compound	system	functional	remark	thermochemical threshold E_th(0 K) [eV]
the gas-phase dissociative ionization e⁻ + IrCl2Br2 → IrCl2Br + Br⁺ + 2 e⁻	-	ωB97M-V//ωB97X-D3(BJ)	not checked against measurements; a ground state's spin is unsure	13.29
reaction HfOF₂(g) + e⁻ → HfF₂⁻(g) + O(g)	-	ωB97M-V//ωB97X-D3(BJ)	not checked against measurements	5.93
Cl-atom loss on electron ionization of gaseous WCl₄(NH₂) (products: WCl₃(NH₂)⁺ + Cl + 2 e⁻)	-	ωB97M-V//ωB97X-D3(BJ)	not checked against measurements	10.72
gas-phase ion-pair formation e⁻ + Si(vinyl)F3 → SiF3⁻ + C2H3⁺ + e⁻	-	B2GP-PLYP-D3(BJ)//ωB97X-D3(BJ)	not checked against measurements	10.85
electron-induced loss of a singly charged bromine cation from gas-phase CF₂BrCF₂Br leaving neutral CF₂BrCF₂ and 2 free electrons	parent molecule: 1,2-dibromotetrafluoroethane	CCSD(T)//ωB97X-D3(BJ)	-	14.53
the gas-phase dissociative ionization e⁻ + FeH(CO)4 → Fe(CO)4⁺ + H + 2 e⁻	-	ωB97M-V//ωB97X-D3(BJ)	not checked against measurements; a ground state's spin is unsure	9.53
gas-phase dissociative ionization e⁻ + P(vinyl)2 → P(vinyl)⁺ (rearranged) + C2H3 + 2 e⁻	-	ωB97M-V//ωB97X-D3(BJ)	not checked against measurements	11.89
electron-induced loss of a singly charged fluorine cation from gas-phase CHFCl₂ leaving neutral CHCl₂ and 2 free electrons	-	CCSD(T)//ωB97X-D3(BJ)	-	21.95
gas-phase ion-pair formation e⁻ + MoO(NMe2) → Mo(NMe2)⁺ + O⁻ + e⁻	-	PBE0-D3(BJ)//ωB97X-D3(BJ)	not checked against measurements	11.18
the gas-phase dissociative electron attachment e⁻ + Si(nPr)(OMe)3 → Si(OMe)3 + nPr⁻	-	ωB97M-V//ωB97X-D3(BJ)	not checked against measurements	4.15
dissociative electron attachment to gas-phase RhH(CO)₄ producing RhH(CO)₃⁻ and CO	-	ωB97M-V//ωB97X-D3(BJ)	not checked against measurements	-0.33
the gas-phase dissociative ionization e⁻ + GeH(OMe) → GeH⁺ + OCH3 + 2 e⁻	-	r2SCAN-D4//ωB97X-D3(BJ)	not checked against measurements	11.62